Within PBEsol on HSE06 geometries, an interstitial Ni atom next to an Al substitutional in diamond cubic Si (No. 227) (charge 0, spin 1/2, about Cs symmetry, nucleus: Si with 1 Ni at 2.31 Å, 3 Si at 2.34 to 2.37 Å and 1 Al at 2.56 Å, 2.31 Å from the atom with the most spin, mean of 2 alike) (remark: the isotropic part lacks core polarization) is found to have an isotropic hyperfine interaction with the ²⁹Si nucleus of -5.95 MHz and a ²⁹Si anisotropic hyperfine parameter b (with A∥ = a + 2b) of -9.20 MHz.